r²SCAN+D3(BJ) run on Sb4SeTe5 (No. 160), As replacing Se, substitution level 1/4 finished: ΔE_sub = 0.77 eV
DFT-r2SCAN run on Cd5ZnS5Te (No. 156), Ag replacing Cd (site 3 of 5), substitution level 1/20 finished: ΔE_sub = 1.72 eV